Calculated properties

compound; space group; system; method; remark; result
Ba2BiTaO6; I4/m, No. 87; [001] axis strained uniaxially by +2.4%; DFT (LDA); -; lowest zone-centre optic mode frequency (negative when imaginary) 48.38 cm-1
TaW3CN3; Cm, No. 8; -; DFT-PBEsol; -; "a 13.19 Å; lattice constant b 3.039 Å; c lattice constant 5.287 Å; mass density 13.40 g/cc; mean nearest-neighbour (NN) spacing 1.975 Å; lattice angle β of the conventional cell 113.1 degrees"
Hf2CSi; R-3m, No. 166; P = 4 GPa; DFT (LDA); -; electronic density of states near the Fermi level (within about 0.2 eV) 0.340 states/eV per atom
PbSi3CGe3; R3m, No. 160; P = 3 GPa; DFT-PBEsol; -; calculated Eg 0.00 eV
CdCl2-type cobalt chloride; -; -; revPBE+U; -; magnetic moment 1.00 Bohr magnetons per atom
Hf3Zr2S10; -; 2D form, uniaxial ε = +0.5% along the shortest lattice translation; DFT-PBEsol; -; calculated Eg 1.04 eV
TiTaAl6; C2/m, No. 12; biaxial ε∥ = -2%, (001) plane; DFT-PBEsol; -; "a 9.179 Å; lattice constant b 3.740 Å; c lattice constant 7.704 Å; mass density 5.353 g/cc; mean nearest-neighbour (NN) spacing 2.679 Å; min. Ti–1NN distance 2.666 Å"
Ta2Cr2TiC5; I4/mmm, No. 139; -; SevenNet-l3i5 (machine-learned potential); without LO-TO splitting; highest phonon wavenumber at q = 0 (without LO–TO splitting) 715 cm-1